First-principles data

IrCo4Al7 in Pmmm
functional: SevenNet-l3i5 (machine-learned potential)
heat of formation: -0.42 eV per atom